Computed values

Crystal  Symmetry  Functional  Remark  Result
trigonal AlRu2Si2  P-3m1  AM05  -  near-Fermi-level density of states (DOS, window half-width ≈ 0.2 eV) 0.601 states/eV per atom
MgZn4S3Te2  I-4m2  WC  doubtful: it includes the strain energy of another functional's geometry  formation energy -0.68 eV/atom